C diffusion along the Σ11 (113)[1-10] symmetric tilt grain boundary in fcc Rh by RPBE (remark: the same calculation in r2SCAN missed its lab check) → migration barrier of the interstitial C (along [1-10]) 1.11 eV, migration barrier of the interstitial C (along [33-2]) 1.23 eV